We ran r2SCAN+rVV10 on a free-standing (101) film of 8 cation layers cut from polar orthorhombic (Pca21) Hf0.5Zr0.5O2 (polar axis c, Hf and Zr in alternate planes, with 1 × (O²⁻ added on the positive face and O²⁻ taken off on the negative face) per 37 Å² cell) (remark: not checked against measurements; it may have no barrier to the lower form; only metastable) and found that its mean bond length in cation layer 7 (counted from the polarization's positive face) is 2.117 Å and its mean bond length in cation layer 8 (counted from the polarization's positive face) is 2.040 Å.
When a free-standing ZrO2 slab (parent phase: polar orthorhombic Pca21, orientation: (101), cation layers: 12) (polar axis [001], coverage of 3 H2O per 37 Å² on each face, with 1 H⁺ per 37 Å² shifted from the positive face to the negative face) is calculated with r2SCAN+rVV10 (remark: not checked against measurements), the mean bond length in cation layer 7 (counted from the polarization's positive face) is 2.148 Å, the mean bond length in cation layer 8 (counted from the polarization's positive face) is 2.148 Å, the mean bond length in cation layer 9 (counted from the polarization's positive face) is 2.148 Å, the mean bond length in cation layer 10 (counted from the polarization's positive face) is 2.146 Å, the mean bond length in cation layer 11 (counted from the polarization's positive face) is 2.143 Å and the mean bond length in cation layer 12 (counted from the polarization's positive face) is 2.138 Å.
We ran r2SCAN+rVV10 on a free-standing HfO2 slab (parent phase: polar orthorhombic Pca21, orientation: (111), cation layers: 8) (bulk polarization along c, pristine surfaces) (remark: not checked against measurements) and found that its mean bond length in cation layer 7 (counted from the polarization's positive face) is 2.124 Å and its mean bond length in cation layer 8 (counted from the polarization's positive face) is 2.106 Å.